DFT results

crystal  case  theory  remark  trap energy ET − EV for the +2/+1 transition, with respect to the a-InGaZnO4 valence band [eV]
interstitial B near the a-SiO2/a-InGaZnO4 interface  0.6 Å inside a-SiO2 from interface 2, O coordination number 3 (q = +3) and 3 (q = +1)  HISS  one site in one model; a metastable level in HSE06; not converged with the cell's size; the same calculation in HSE06 missed its lab check  2.34